{"compound": "BP", "space_group": "No. 216", "system": "Al solute atom at an B lattice site, coherent TB on (111),, rotation-type twin, total supercell charge 0", "method": "r²SCAN (VASP)", "relaxation volume far from the fault [Å^3]": 15.8}
{"compound": "InGaZnO₄", "space_group": "No. 10", "system": "Vac_Zn-N_O, cation-ordered cell, minimum-energy defect configuration for every charge state", "method": "HSE06", "remark": "the supercell may bias an open shell's anisotropy; not checked against measurements", "lowest principal elastic dipole moment at charge -2 and EF = Ev (positive sign: defect expands the lattice) [eV]": -2.3, "middle of the three eigenvalues of the elastic dipole P, charge state q = -2, Fermi level pinned at the VBM, P > 0 for expansion [eV]": 5.7, "maximum principal elastic dipole, charge -2, EF − E_VBM = 0 (positive for expansion) [eV]": 7.8}
{"compound": "dissociative ionization of gaseous Te(OH)₂ to Te(OH)⁺ + OH + 2e⁻ by electron impact", "method": "ωB97M-V//ωB97X-D3(BJ)", "remark": "not checked against measurements", "0 K thermochemical threshold energy [eV]": 11.43}
{"compound": "the gas-phase dissociative ionization e⁻ + GeH2(GeH3) → GeH2 + GeH3⁺ + 2 e⁻", "method": "r²SCAN-D4//ωB97X-D3(BJ)", "remark": "not checked against measurements", "0 K thermochemical threshold energy [eV]": 10.22}
{"compound": "solid In(iPr-guan)3", "system": "molecular crystal, space group P1̄, Z = 2 in the primitive cell", "method": "rev-vdW-DF2", "remark": "this method missed its lab check on differences between like compounds; probably too high, as the crystal has no thermal expansion or disorder", "entropy change on sublimation at 298 K and 1 bar [J/(mol K)]": 255}
{"compound": "a-InZnO (In:Zn = 1:5)", "system": "O atom (bonded to 1 In and 3 Zn; 2.75 Å from the defect) at an O vacancy holding two H (charge 0; as two H on metals; the missing O was bonded to 1 In and 3 Zn; nearest metals Zn at 2.0 Å, Zn at 2.1 Å, In at 2.4 Å, Zn at 2.6 Å and Zn at 2.6 Å)", "method": "r2SCAN", "remark": "such values missed their lab check; a learned potential made the glass", "¹⁷O quadrupolar coupling constant C_Q [MHz]": 2.98, "quadrupolar asymmetry": 0.48}
{"compound": "a-InZnO (In:Zn = 1:3)", "system": "O atom (neighbours Zn at 1.97 Å (which has 4 O), Zn at 2.03 Å (4 O), In at 2.19 Å (5 O), In at 2.39 Å (6 O); H at 2.18 Å; 2.18 Å from the defect) at interstitial H (charge 0; as H on metal; nearest metals Zn at 1.7 Å, Zn at 1.9 Å, In at 2.1 Å, In at 2.7 Å and Zn at 3.1 Å)", "method": "LAK on r²SCAN geometries", "remark": "a learned potential made the glass; the structure isn't a minimum in HSE06; this form is never the stable one in HSE06", "l = 0 component of the spin population in the atom's PAW augmentation sphere [electrons]": 0.005, "p-projected spin density integrated over the atomic PAW sphere [electrons]": 0.126}
{"compound": "MoOBr4 adsorbed on Mo/Si-terminated tetragonal MoSi2(110)", "method": "optB88-vdW//rev-vdW-DF2", "remark": "the same calculation in rev-vdW-DF2 missed its lab check", "ΔE_ads (negative for stable adsorption) [eV]": -5.52, "formation energy referenced to solid Mo and gas-phase HBr, H₂O and H₂ [eV]": -6.93}
{"compound": "the gas-phase reaction ZrCl3(OMe) → ZrCl2(OMe) + Cl", "method": "PBE0-D3(BJ)", "remark": "not checked against measurements", "enthalpy of bond dissociation at 298 K [kJ mol⁻¹]": 482.5, "entropy of reaction at 298 K and 1 bar [J/(mol K)]": 154}
{"compound": "surface reaction SiHOC(CH₃)(CHC(CH₃)(O))(ads) → SiOC(CH₃)(CHC(CH₃)(O))(ads) + H(ads) on MnP-type RhSi(011) with Si termination (lattice parameters b < a < c)", "method": "harmonic transition-state theory on optB88-vdW//rev-vdW-DF2", "remark": "the same calculation in rev-vdW-DF2 missed its lab check on barriers", "log10(k1/s⁻¹), forward step, T = 200 °C": 5.0, "log10(k1/s⁻¹), forward step, T = 300 °C": 6.4, "log10(k1/s⁻¹), forward step, T = 400 °C": 7.5, "log10 of the reverse rate constant in s⁻¹ at 300 °C, per site at unit coverages": 10.7}
{"compound": "solution-phase oxidation by HO₂⁻ of the Ge–Si linkage in GeH₂(SiH₃)–SiH₃ (a cluster mimicking SiGe, with water as solvent)", "system": "microsolvated by 6 additional H2O, c(etchant) = 1 mol/L, oxidation in multiple steps", "method": "ωB97M-V/C-PCM//B3LYP-D4", "remark": "this method missed its lab check", "G(reactant complex) − G(separated reactants) at 25 °C [kJ mol⁻¹]": 28.8, "Gibbs free energy of the first transition state (Si-O bond formation) relative to the separated reactants at 25 °C [kJ mol⁻¹]": 30.2, "free energy of the intermediate before bond cleavage with respect to the isolated reactants at 25 °C [kJ mol⁻¹]": 9.3, "Gibbs energy of the second transition state relative to the separated reactants (Ge-O forms, Ge-Si breaks, O-O breaks and H transfer, 25 °C) [kJ/mol]": 46.5, "ΔG of the product complex vs. separated reactants (25 °C) [kJ mol⁻¹]": -420.6}
{"compound": "gaseous N2H4", "system": "name: hydrazine", "method": "binary-encounter-Bethe (BEB) theory on Hartree-Fock orbitals with an ωB97M-V threshold", "remark": "not checked against measurements", "total electron-impact ionization cross section at 100 eV [Å²]": 5.25, "total electron-impact ionization cross section at 200 eV [Å²]": 4.29, "total electron-impact ionization cross section at 500 eV [Å²]": 2.57, "total electron-impact ionization cross section at 1000 eV [Å²]": 1.57}
{"compound": "diamond-cubic Ge", "system": "point defect Al_Ge, at the measured lattice, charge -1, atom: Ge with 1 Al at 2.44 Å and 3 Ge at 2.44 Å, 2.4 Å from the defect", "method": "r2SCAN", "ground-state q_Bader(Ge) [e]": -0.47, "Δq_Bader(Ge) relative to the pristine bulk [e]": -0.47}
{"compound": "beta-Si₃N₄", "system": "P_Si-B_Si, lowest formation energy configuration for each q", "method": "DD-r²SCAN", "remark": "its two charges lie on unlike sites or axes; not checked against measurements", "transition level ε(+/0) measured from the VBM [eV]": 0.87, "rate of change with pressure of ET − EV for the (+1/0) level [meV/GPa]": -4, "pressure coefficient of EC − ε(+1/0) [meV/GPa]": 18}
{"compound": "amorphous In-Ga-Zn-O (In:Ga:Zn = 3:1:2)", "system": "O atom (of a hydroxyl; neighbours In at 2.21 Å (which has 5 O), In at 2.26 Å (6 O), In at 2.37 Å (6 O); H at 0.966 Å; 0.97 Å from the defect) at interstitial H (charge +1; as a hydroxyl; nearest metals Ga at 2.7 Å, In at 2.8 Å, In at 2.8 Å, In at 2.8 Å and Zn at 2.9 Å)", "method": "r2SCAN", "remark": "not checked against measurements; a learned potential made the glass; includes a lasting rearrangement of the glass; without the cell's charged background, about 0.2 eV higher per unit of positive charge; with the core hole its sign may differ", "initial-state O 1s core-level binding energy shift relative to the O average in the defect-free film [eV]": 1.29, "initial-state oxygen 1s core-electron binding energy minus that of the same atom without the defect [eV]": 0.68}
{"compound": "C dangling bond (backed by three Si, a C adatom over a second-layer C) with N in place of the C near the interface of SiO2 on the polar faces of 4H-SiC", "system": "0.4 Å into the a-SiO₂ from interface 1, (0001) Si face of 4H-SiC in contact with SiO₂", "method": "HSE06", "remark": "one site in one model; includes a wider rearrangement of the stack; this method missed its lab check", "E(+1/0) − EV in terms of the 4H-SiC valence band edge [eV]": 1.22, "E(0/-1) − EV in terms of the 4H-SiC valence band edge [eV]": 2.08}
{"compound": "clean (100) surface of TiN", "system": "reaction [CHO2]* + Ru(tmm)(CO)3 → [CHO2]Ru(tmm)(CO)2* + CO (Ru(tmm)(CO)3 = tricarbonyl(trimethylenemethane)ruthenium) at a full inhibitor layer of HCOOH (bound by HCOOH → CHO2* + ½ H2; 5.6 per nm²), less one molecule per cell,, slab cell with a surface area of 1.78 nm²", "method": "r²SCAN+rVV10", "Bader charge of the reacting O atom at the transition state [e]": -1.25, "Bader charge of the reacting Ru atom at the transition state [e]": 0.79, "Bader charge of the reacting C atom at the transition state [e]": 0.93}
{"compound": "gas-phase ion-pair formation e⁻ + Si(O)MeCl → SiMeCl⁺ + O⁻ + e⁻", "method": "B2GP-PLYP-D3(BJ)//ωB97X-D3(BJ)", "remark": "not checked against measurements", "0 K thermochemical threshold energy [eV]": 13.23}
{"compound": "interstitial nitrogen atom in a metal–insulator–metal structure of orthorhombic Hf₀.₅Zr₀.₅O₂ and W(001) electrodes", "system": "distance to the outermost electrode plane 1.5 Å, interface 1, sheet density 7.5×10¹³ cm⁻²", "method": "PBEsol", "remark": "one site in one model", "number of electrons donated to the metal gate by the defect, Bader partitioning": -1.12, "net atomic charge of N from Bader analysis [e]": -1.55}
{"compound": "amorphous In-Ga-Zn-O (In:Ga:Zn = 2:1:3)", "system": "O atom (bonded to 1 In and 3 Zn; 2.91 Å from the defect) at interstitial H (charge -1; as H on metal; nearest metals Ga at 1.7 Å, Zn at 2.0 Å, Zn at 2.4 Å, Zn at 2.8 Å and Zn at 3.2 Å)", "method": "r2SCAN", "remark": "such values missed their lab check; a learned potential made the glass; usually not the lowest form at this charge; the sign means little, as η is near 1", "¹⁷O quadrupolar coupling constant C_Q [MHz]": -2.47, "quadrupolar asymmetry": 0.92}
{"compound": "single N-for-O substitution in an amorphous oxide with cation composition In:Ga:Zn = 2:1:1", "system": "4-fold O site, pre-defect In–O distances 2.10/2.17/2.19/2.38 Å", "method": "DD-PBE0", "remark": "a learned potential made the glass; not checked against measurements, and a related check on crystals missed; a single hole may be bound too weakly; one site in one model", "transition level ε(0/-) measured down from the CBM [eV]": 1.45, "transition level ε(0/-) measured from the VBM [eV]": 1.86}
{"compound": "clean α-Al₂O₃(0001) slab", "system": "O atom (bonded to H and C, and to Al of the surface; donating an H bond to O) of intact adsorbed acetylacetone (enol), adsorbate coverage of 0.73 per nm²", "method": "r²SCAN ΔSCF on r²SCAN+rVV10 geometries", "remark": "not checked against measurements; at best metastable, as a reacted form is lower", "core-level O 1s binding-energy shift (relative to O bonded to H and C in gaseous Hacac) [eV]": 1.56, "initial-state part of the O 1s shift (relative to O bonded to H and C in gaseous Hacac) [eV]": 2.57, "final-state (screening) part of the O 1s shift (relative to O bonded to H and C in gaseous Hacac) [eV]": -1.01}
{"compound": "Hf₅Si₃", "space_group": "No. 193", "system": "relaxed using the r2SCAN functional", "method": "r²SCAN+SOC + Boltzmann transport with a constant mean free path", "remark": "the same calculation in r2SCAN missed its lab check; the mean Hall coefficient's sign depends on the scattering that is assumed", "weak-field ordinary Hall coefficient at 295 K with the magnetic field along the a axis [×10⁻¹⁰ m³/C]": -1.43, "low-field ordinary Hall coefficient RH at 295 K for B ∥ c [×10⁻¹⁰ m³/C]": -1.30, "low-field ordinary Hall constant at 295 K, averaged over field directions (positive if hole-like) [×10⁻¹⁰ m³/C]": -1.39}
{"compound": "freestanding HfO₂ membrane with (1̄11) faces and 6 cation layers, derived from the monoclinic P21/c polymorph", "system": "bare, doped with 1 Y for Hf and 1 interstitial H per 44 Å² cell, dopants in the outermost cation layer", "method": "r²SCAN on r²SCAN+rVV10 geometries", "remark": "not checked against measurements", "solution energy (taking up bixbyite Y2O3 and H2O and giving off monoclinic HfO2) [eV per Y]": -1.725, "vacuum-level step change ΔΔE_vac (doped minus undoped, dopant side minus opposite side) [eV]": -0.99}
{"compound": "fourth transition state in the aqueous cleavage of the Si-N bond of Si(NH2)2F-NHSiH3 (a cluster model of silicon nitride) by acid hydrolysis with H3O⁺", "system": "6 further explicit waters, etchant at 1 mol/L, associative path; at this point: Si-O forms", "method": "B3LYP-D4/C-PCM", "silicon–nitrogen separation along the bond to the leaving group [Å]": 1.738, "imaginary frequency (absolute value) [1/cm]": 60, "silicon–oxygen separation along the forming bond [Å]": 2.381, "angle between the forming bond and the leaving-group bond [°]": 177}
{"compound": "HfGe₂", "space_group": "No. 63", "system": "at the r2SCAN equilibrium geometry, lattice constants ordered c < a < b", "method": "r²SCAN + Boltzmann transport with a constant mean free path", "remark": "not checked against measurements", "transverse ordinary magnetoresistance Δρ/ρ0 (three-axis mean, B × mean free path = 100 T·nm) [%]": 3.1, "transverse ordinary magnetoresistance Δρ/ρ0 (three-axis mean, B × mean free path = 1000 T·nm) [%]": 74, "orbital Δρ∥/ρ0 averaged over three axes at Bℓ = 100 T·nm [%]": 2.1, "orbital Δρ∥/ρ0 averaged over three axes at Bℓ = 1000 T·nm [%]": 38}
{"compound": "elementary step AlH(CH₃)₂* → AlH(CH₃)* + CH₃* over the Al/Sc termination of Al₃Sc(111) after deposition of 16.4 Al atoms per nm²", "system": "lateral cell area: 1.16 nm²", "method": "rev-vdW-DF2", "remark": "this method missed its lab check on clean surfaces' barriers; the surface itself rearranges; counts from the reactant's rearranged layer", "apparent activation energy relative to the gas-phase reactant [eV]": -1.08, "transition-state destabilisation relative to the clean surface, both energies referenced to the gas (positive = less stable) [eV]": 0.09}
{"compound": "C11b MoSi2(110) / 4 atomic planes of bcc Mo(110) / C11b MoSi2(110) junction", "system": "stacking sequence from the bottom, 4:10:4 surface-cell match, coherency strain at most 0.9%, relative azimuthal rotation of close-packed rows between neighbours 4° then 4°", "method": "PBEsol", "remark": "the same calculation in r2SCAN missed its lab check; an idealized interface", "Wad of the Mo/upper MoSi₂ interface [J/m2]": 4.59}
{"compound": "Si(001)-(2×1) with no spectator adsorbates around the reaction site", "system": "reaction GeH2* → Ge* + H2(g) (elimination from an adsorbed fragment; the group's H leaves with one of its own H atoms) bridging neighbouring atoms of two dimers in one row (Si and Si), lateral cell area of 2.36 nm²", "method": "r²SCAN+rVV10", "R(H-H) in the transition-state geometry, new bond [Å]": 1.22, "TS bond length of the shorter of the two Ge–H bonds that are cleaved [Å]": 1.60, "transition-state interatomic distance of the Ge–H bond broken in the reaction, larger of two values [Å]": 1.73, "lower bound on the imaginary frequency of the transition state [1/cm]": 1216}
{"compound": "two-atom system of uncharged Ta and Pt in free space", "system": "lowest-energy state found, with respect to the isolated atoms", "method": "scalar-relativistic ωB97M-V", "remark": "not checked against measurements; lacks spin-orbit coupling, which matters here", "interatomic potential energy U(r) at r = 1.8 Å [eV]": 0.935, "interatomic potential energy U(r) at r = 2 Å [eV]": -2.826}
{"compound": "SiC (4H polytype, (0001) surface, each top Si singly H-terminated)", "system": "etch step (*C)3SiH + HF(g) + H2O(g) → (*C)3SiF + H2(g) + H2O(g) (HF replacing H, with H2O as the proton's relay), 0.98 nm² slab model", "method": "transition-state theory on HSE06-D3(BJ)//r²SCAN+rVV10 with a ωB97M-V cluster correction", "remark": "r2SCAN+rVV10 missed its lab check on barriers; on the hexagonally stacked one of this polytype's two terraces", "common logarithm of the rate coefficient in s⁻¹ for crossing the barrier from the adsorbed state at 25 °C": -15.3, "common logarithm of the rate coefficient in s⁻¹ for crossing the barrier from the adsorbed state at 250 °C": -4.5, "common logarithm of the rate coefficient in s⁻¹ for crossing the barrier from the adsorbed state at 600 °C": 1.2}
{"compound": "Co native oxide surface model: wurtzite CoO(0001), 5.7 OH/nm², all bridging", "system": "aniline adsorbed, 1.40 nm² supercell, gas pressure 10 Pa", "method": "transition-state theory on optB88-vdW//r²SCAN+rVV10", "remark": "not checked against measurements; includes a rearrangement of the surface; this method nearly closes the oxide's gap", "common logarithm of the fraction of sites occupied by the intact molecule at equilibrium at 250 °C, disregarding reactions": -0.1}